DFT results

compound	case	method	isotropic component of the boron-11 hyperfine interaction [MHz]	axial part b of the boron-11 hyperfine tensor (where A∥ = a + 2b) [MHz]	¹¹B quadrupolar coupling constant C$_Q$ [MHz]	local spin population from Voronoi analysis [electrons]
zinc-blende BN	substitutional Cr on the B site, charge -2, spin 5/2, about Td symmetry, nucleus: B with 4 N at 1.55 to 1.57 Å, 4.41 Å from the atom with the most spin, mean of 12 alike	DD-PBE0 on HSE06 geometries	0.20	0.24	-0.25	0.005